Computed values

1. CCl₃F₃Si (space group #12): r2SCAN+D3(BJ) electron effective mass m* 2.09 m0
2. Zr₃TiC₂Ga₂ (space group #156), at the lattice parameters of Zr₃TiC₂Sn₂: HISS+SOC density of states within about 0.2 eV of the Fermi energy 0.240 states/eV per atom